Formula, Symmetry, Case, Theory, Surface energy σ [J/m^2]
hafnium(IV) nitride (Hf₃N₄), #139, (0 0 1) facet, DFT (r2SCAN), 1.44
(1 0 2) CdPbBr₄ surface, #88, -, r2SCAN+rVV10, 0.27
(1 1 1̄) Hf₆Ge₁₁ surface, #1, -, DFT (r2SCAN), 1.41
rhombohedral Ca3SiO5, R3m, (11-20) surface, DFT (r2SCAN), 1.37